Computed values

gas-phase reaction AsH2(OiPr) → AsH + iPrOH | CCSD(T)//PBE0-D3(BJ) (remark: not checked against measurements) | reaction enthalpy at 298 K: 127.6 kJ/mol
rhombohedral BaTiO3 in R3m, As on Ti's site | r²SCAN | Bader charge of the As atom (defect charge +1): 2.75 e | Bader charge of the As atom (defect charge -1): 1.81 e
the reaction SiHOC(CH3)(CHC(CH3)(O))* → acac* + SiH* on Co(0001), acac: acetylacetonate | r2SCAN+rVV10//rev-vdW-DF2 (remark: not checked against measurements) | reaction energy (each species adsorbed separately): 0.27 eV
the gas-phase reaction Ru(cyclo[CHCHCHCHN])(EtCp) + C6H5OH → Ru(OC6H5)(EtCp) + cyclo[CHCHCHCHNH], second reactant: a molecular model of a phenolic hydroxyl; surface modeled: an oxidised carbon mask, or a resist | PW6B95-D3(BJ)//ωB97X-D3(BJ) (remark: not checked against measurements; the saddle lies below the separated products) | activation enthalpy at 298 K (from separated reactants, singlet path): 94.0 kJ/mol
methyl-terminated amorphous SiO2 with residual OH (2.8 Si-CH3 and 1.4 OH per nm²), a model of SiOCH, reaction O-H* + BCl3 → O-BCl2* + HCl, simulation cell cross-section 1.45 nm² | r2SCAN+rVV10 (remark: this method missed its lab check on barriers; one patch of a glass that a learned potential made; the slab may have a lower form) | activation barrier (from the adsorbed state): 0.60 eV | transition-state energy (relative to the separated reactants): 0.14 eV
imidazole adsorbed on bare Cu2O(111), associative (non-dissociative) adsorption at 0.81 nm⁻² | ωB97M-V//r2SCAN+rVV10 | adsorption energy (negative if bound): -2.10 eV
zinc-blende SiGe in F-43m, B on Si's site next to a vacancy of Si, an ordered alloy, in its lowest form at each charge | DD-r2SCAN (remark: not checked against measurements) | relaxation volume (charge 0): -23.5 Å³ | slope of the formation energy with tensile biaxial strain in the (001) plane (charge 0, minimum over orientations): 149 meV/% | slope of the formation energy with tensile biaxial strain in the (001) plane (charge 0, maximum over orientations): 197 meV/% | slope of the formation energy with tensile strain under uniaxial stress along [110] (charge 0, minimum over orientations): 41 meV/% | slope of the formation energy with tensile strain under uniaxial stress along [110] (charge 0, maximum over orientations): 149 meV/%
low-density amorphous InGaZnO4 (5.53 g/cm³), 12 O atoms (those within 4 Å of the defect) at interstitial H (charge -1; as H on metal; nearest metals Zn at 1.7 Å, Ga at 1.8 Å, Zn at 2.2 Å, Ga at 2.9 Å and Ga at 3.1 Å) | r²SCAN (remark: not checked against measurements; a learned potential made the glass; usually not the lowest form at this charge; without the cell's charged background, about 0.2 eV higher per unit of positive charge) | mean initial-state O 1s binding-energy shift (relative to the same atoms without the defect): -0.17 eV
hydroxylated w-ZnO(0001) with a bridging OH coverage of 5.6 nm⁻², N atom (in C6H18HfN3; bonded to 2 C and Hf) of the adsorbed product of the step O-H* + Hf(NMe2)4 → O-Hf(NMe2)3* + HNMe2, adsorption density 0.92 nm⁻² | r2SCAN+rVV10 (remark: the slab has an unscreened polarization field; the product may have lower forms) | bond length N-C: 1.45 Å | bond length N-Hf: 2.04 Å | height above the adsorbate-free surface's top heavy atom: 3.4 Å
the aqueous cleavage of the Si-N bond of Si(NH2)3-NH2 (a cluster model of silicon nitride) by water (helped by ethylenediamine), 3 further explicit waters, etchant at 1 mol/L, associative path | ωB97M-V/C-PCM//B3LYP-D4 (remark: this method missed its lab check) | Gibbs energy of the reactant complex relative to the separated reactants (25 °C): 30.9 kJ/mol | Gibbs energy of the first transition state relative to the separated reactants (Si-O forms and H transfer, 25 °C): 68.0 kJ/mol | Gibbs energy of the first intermediate relative to the separated reactants (adduct, 25 °C): 63.0 kJ/mol | Gibbs energy of the second transition state relative to the separated reactants (H transfer, 25 °C): 65.9 kJ/mol | Gibbs energy of the second intermediate relative to the separated reactants (adduct, 25 °C): 18.4 kJ/mol | Gibbs energy of the third transition state relative to the separated reactants (Si-N breaks, 25 °C): 19.7 kJ/mol
antimony substituted for silicon at the (011) twin boundary in C54-structured TiSi2, areal solute density 1/1.13 nm⁻², indices referred to a cell with a < b < c | PBEsol (remark: not checked against measurements) | Rice-Wang change in the work of separation per solute atom (negative if embrittling) (solute at its most stable site on either fracture surface): -1.89 eV
gas-phase reaction Al(CH3CH(CH2)CH3)2(CH3) → AlH(CH3CH(CH2)CH3)(CH3) + CH3C(CH2)CH3 | r2SCAN+rVV10//PBE0-D3(BJ) (remark: the same calculation in ωB97M-V missed its lab check) | reaction enthalpy at 298 K: 107.0 kJ/mol
gas-phase electron-impact dissociative ionization TiOF + e⁻ → O⁺ + TiF + 2e⁻ | PBE0-D3(BJ)//ωB97X-D3(BJ) (remark: not checked against measurements) | thermochemical threshold energy at 0 K: 20.38 eV
HCl adsorbed on Cl-terminated Ge(100)-(2×1) with one Cl per dimer atom, associative (non-dissociative) adsorption at 0.78 nm⁻² | RPBE-D3//r2SCAN+rVV10 (remark: not checked against measurements) | adsorption energy (negative if bound): -0.14 eV
Mo(110)-(2×1) with 0.5 ML of O in threefold hollow sites, Cl atom (bonded to Ta; Cl-Ta 2.30 Å) of intact adsorbed TaCl5, adsorption density 0.89 nm⁻² | r2SCAN on r2SCAN+rVV10 geometries (remark: at best metastable, as a reacted form is lower) | Bader charge of Cl (ground state): -0.51 e
wurtzite gallium nitride, Ge at the N position (Ge(N)), charge +1, spin 1, about C3v symmetry, nucleus: Ga with 4 N at 1.96 Å, 3.31 Å from the atom with the most spin | HSE06 | quadrupole coupling eQVzz/h of ⁶⁹Ga: 1.01 MHz | field-gradient asymmetry η: 0.00 | net spin on the atom (in its Voronoi cell): -0.003 electrons | net s spin on the atom (in its PAW sphere): -0.001 electrons | net p spin on the atom (in its PAW sphere): 0.001 electrons
gaseous CH3CH(CH3)NCHCHNH | PBE0-D3(BJ) | shortest C-H distance: 1.090 Å | longest C-H distance: 1.10 Å | shortest C-C distance: 1.470 Å | longest C-C distance: 1.52 Å | shortest C-N distance: 1.260 Å | longest C-N distance: 1.45 Å
perovskite SrTiO3 with 1 Hf for Ti in 8 formula units, stress-free, space group R3, pseudocubic axes a ≤ b ≤ c | r2SCAN+rVV10 (remark: not checked against measurements) | lattice constant a: 3.925 Å | lattice constant b: 3.925 Å | lattice constant c: 3.925 Å | volume per formula unit: 60.46 Å³ | mean bond angle at the anions that join octahedra: 168.5 degrees | largest deviation of a cell angle from 90°: 0.1 degrees
amorphous In-Ga-O with In:Ga = 1:1, O atom (bonded to 2 In and 2 Ga; 2.88 Å from the defect) at an O vacancy holding one H (charge -1; as H on metal; the missing O was bonded to 4 In; nearest metals In at 2.1 Å, In at 2.3 Å, In at 2.3 Å, In at 2.6 Å and Ga at 3.1 Å) | r²SCAN (remark: not checked against measurements; a learned potential made the glass; it may ionize in a larger cell; metals trap two of the electrons, and in HSE06 such forms are almost never as stable as charge +1; without the cell's charged background, about 0.2 eV higher per unit of positive charge; with the core hole its sign may differ) | initial-state O 1s binding-energy shift (relative to its element's mean in the defect-free film): 0.26 eV | initial-state O 1s binding-energy shift (relative to the same atom without the defect): 0.34 eV
zinc–iridium neutral-atom pair in isolation, lowest-energy electronic solution found, head-on encounter, energy as ECM | scalar-relativistic Hartree-Fock (remark: not checked against measurements) | distance of closest approach (at 300 eV): 0.882 Å | distance of closest approach (at 1000 eV): 0.660 Å | distance of closest approach (at 3000 eV): 0.4873 Å
gas-phase reaction Ta(NtBu)(NEtMe)3 + H2 → Ta(NtBu)H(NEtMe)2 + HNEtMe | transition-state theory on ωB97M-V//PBE0-D3(BJ) (remark: not checked against measurements) | log10 of the rate per molecule in s⁻¹ under 100 Pa of the co-reactant (200 °C): -8.2 | log10 of the rate per molecule in s⁻¹ under 100 Pa of the co-reactant (300 °C): -6.1 | log10 of the rate per molecule in s⁻¹ under 100 Pa of the co-reactant (400 °C): -4.7
amorphous Al2O3 with 7.2 OH/nm², reaction C2H6ClOSi* + H* → C2H7ClOSi at a full inhibitor layer of dichlorodimethylsilane (bound by SiMe2Cl2 + H* → SiC2H6Cl* + HCl; 3.6 per nm²), simulation cell cross-section 1.11 nm² | transition-state theory on HSE06-D3(BJ)//r2SCAN+rVV10 (remark: r2SCAN+rVV10 missed its lab check on layers' densities and losses; one patch of a glass that a learned potential made; the slab has a lower form) | Arrhenius activation energy of the forward reaction (250 °C): 0.61 eV | log10 of the rate constant of the forward reaction in s⁻¹ (250 °C): 6.9 | log10 of the reverse rate constant in s⁻¹ (250 °C): 12.5 | Arrhenius activation energy of desorption of the gaseous product (250 °C): 0.77 eV | log10 of the rate constant of desorption of the gaseous product in s⁻¹ (250 °C): 11.2
the reaction Pt(CH3)2* → Pt(CH2)(CH3)* + H* on Si-terminated PtSi(011) (axes b < a < c) | harmonic transition-state theory on RPBE//rev-vdW-DF2 | log10 of the backward rate constant in s⁻¹ (300 °C, per site at unit coverages): -3.0
interstitial boron just below the silicon-terminated (112) surface of tetragonal MoSi2, B areal density 1.2 nm⁻², energetically preferred site in the top 2.15 Å of the solid | rev-vdW-DF2 | height of B above the clean surface's top atoms: -0.95 Å | distance from B to the nearest Si: 2.01 Å | distance from B to the nearest Mo: 2.44 Å | Bader charge of B: -1.59 e